At the RPBE level, Cl substituting for Mo at the metastable form of the coincidence interface of tetragonal MoSi2(110) with O-terminated α-quartz SiO2(0001) (1 solute per 1.59 nm², 9:7 surface unit cell match, twist angle 19°, SiO₂ strain 4.4% and 4%) (remark: the same calculation in r2SCAN missed its lab check; an idealized interface, with no sites tried inside the SiO2; the partner has distorted; the clean interface may be only metastable; a lower, rearranged form isn't counted; the conductor would break within itself first; the fracture surfaces are metastable; the bare oxygen-rich face may have a lower form) shows a Rice-Wang change in the work of separation per solute atom (negative if embrittling) (solute on the MoSi2 fracture surface) of -1.25 eV.